We ran r2SCAN+D3(BJ)-ATM on a BaMgBiF(100) slab (P4/nmm, #129) (7.0 Å film) and found that its surface energy is 0.75 J/m2.
We ran HSE06 hybrid DFT on ScNbPd<sub>14</sub> (P4/mmm, #123) and found that its density of states within about 0.4 eV of the Fermi level is 0.585 states/eV per atom.
When ruthenium monohydride (RuH) (Fm-3m, #225) is calculated with BLYP (remark: doubtful: it includes the strain energy of another functional's geometry), the formation energy is 0.31 eV/atom.
When a Sr<sub>3</sub>Ga<sub>4</sub>(010) slab (Immm, #71) (11.8 Å film) is calculated with r2SCAN meta-GGA, the mean distance to the nearest neighbour is 2.849 Å, the distance between the film's outermost nuclei is 9.430 Å and the shortest distance between two atoms is 2.455 Å.
When Mg<sub>3</sub>Pd (P6<sub>3</sub>/mmc, #194) is calculated with DFT-LDA, the density of states within about 0.2 eV of the Fermi level is 0.448 states/eV per atom.
We ran r2SCAN+D3(BJ) on zirconium disulfide (ZrS<sub>2</sub>) (P6<sub>3</sub>mc, #186) and found that its volume is 23.0 Å³/atom.
When IrNiGe<sub>2</sub> (Pmc2<sub>1</sub>, #26) is calculated with rev-vdW-DF2, the density of states within about 0.4 eV of the Fermi level is 0.329 states/eV per atom.
When orthorhombic indium monosulfide is calculated with DFT (PBEsol), the shear modulus (Hill average) is 20.93 GPa, the Young's modulus (Hill average) is 51.95 GPa, the Poisson's ratio (Hill average) is 0.241, the longitudinal speed of sound in a polycrystal is 3.406 km/s, the transverse speed of sound in a polycrystal is 1.989 km/s and the elastic Debye temperature is 230.8 K.